Mo3SnS5Se3 in #156, neutral vacant S site (Va_{S}) (site 4 of 5), 36-atom simulation cell by HSE06+D3(BJ) (remark: doubtful: the cells may differ in a second way, such as a distortion that only some of them made, so their differences needn't come from the stated change) => calculated max. energy gap near E_F 0.425 eV, calculated electronic gap between occupied and empty levels 0.425 eV
B11 TiAu, Bi substituting for Ti (Bi_{Ti}), 1 of 16 replaced by hybrid DFT (HSE06) => density of states N(E) averaged over approximately E_F ± 0.4 eV 0.376 states/eV per atom
Ba2AuO2F in R-3m by N12-SX => calculated energy gap 3.49 eV
Mo2CoNi2Si4 in #164, (10-10) slab, 13.0 Å thick film by HSEsol (remark: doubtful: it includes the strain energy of another functional's geometry) => surface formation energy 2.05 J/m²